First-principles data

1. S substituting for Cu at the metastable form of the coincidence interface of Al-terminated θ-CuAl2(001) with N-terminated WC-type TaN(0001), one solute atom per 1.08 nm², matched at 3:15 surface cells, rotated by 15°, TaN strained by 0.1% and -3.7%: RPBE (remark: not checked against measurements; an idealized interface, with no sites tried inside the TaN; the clean interface may be only metastable; a lower structure may exist; the solute relaxes over 1 Å off that site) segregation energy from its most stable form, off the lattice sites beside an empty Cu site, in bulk CuAl2 (negative if bound) (most stable site) -1.43 eV